| formula | system | functional | remark | lowest removal energy found among the sites, with any ligands supplied by the surface [eV] |
|---|---|---|---|---|
| fluorinated (0001) face of wurtzite-phase ZnO carrying 5.6 bridging fluorine atoms per square nanometer, after adsorbing 0.9 molecules of HF per square nanometer | removal of one surface atom as ZnF2(g), A = 1.08 nm² per surface cell | rev-vdW-DF2//r2SCAN+rVV10 | not checked against measurements; a rebuilt layer, which a real surface needn't reach; an upper bound; the polar slab has an unscreened field | 3.74 |